Calculated properties

## Al6ZnPdSr2 in R-3, no. 148, Pb(Al), sublattice concentration 1/24
r²SCAN+SOC results
density of states within about 0.4 eV of the Fermi energy: 0.284 states/eV per atom

## Cd8S5SeTe2 in Pmm2, no. 25, P(Te), sublattice concentration 1/4
PBEsol results
remark: doubtful: the moment doesn't fit the electron count, so bands are partly filled on this k-mesh
net magnetic moment of the simulation cell (spin only): 0.667 Bohr magnetons
largest local spin magnetic moment μ_spin: 0.170 Bohr magnetons

## TaNbInC in P-6m2, (11-20) surface, 7.9 Å film
HSE06 results
density of states within about 0.2 eV of the Fermi energy: 0.538 states/eV per atom

## Co3Rh3MoTa in P-6m2, no. 187
mTASK results
remark: doubtful
density of states within about 0.4 eV of the Fermi energy: 0.746 states/eV per atom
spin polarization around the Fermi energy: -41.81 %
largest local spin magnetic moment μ_spin: 1.742 Bohr magnetons

## CuAg3 in P-6m2, no. 187, Zn(Cu), sublattice concentration 1/9
PBEsol results
density of states within about 0.4 eV of the Fermi energy: 0.308 states/eV per atom

## TaAgRb2S4 in Fddd, no. 70, (010) face, 10.1 Å slab
HSEsol results
computed band gap: 2.62 eV

## Pd5CuSe8 in I-4m2, neutral Cu-on-Pd antisite (6-fold site), 28-atom cell, from the pure elements
r²SCAN+D3(BJ)-ATM results
remark: doubtful: it includes the strain energy of another functional's geometry
defect formation energy: 0.73 eV

## Al2ZnCuY in I4mm, no. 107, neutral Y(i), 25-atom simulation cell, with respect to the elemental phases
PBEsol results
defect formation energy: 4.26 eV

## KYIn2Cl6 in R3, Sr substituting for Y, 1 in 4
MS1 results
net magnetic moment of the simulation cell (spin only): 0.999 Bohr magnetons
largest local spin magnetic moment μ_spin: 0.428 Bohr magnetons

## CdTe in Pbca, (010) surface, 18.4 Å film
PBEsol results
conduction band minimum below the vacuum level: 4.07 eV
experiment: CdTe (F-43m): electron affinity = 4.28 eV (p-type)

## Ni3Pt5Si8 in Pm, no. 6
BLYP results
density of states within about 0.4 eV of the Fermi energy: 0.273 states/eV per atom

## cubic SnTe, S(Te), sublattice concentration 1/16
SCAN+rVV10 results
computed E_gap (HOMO-LUMO): 0.000 eV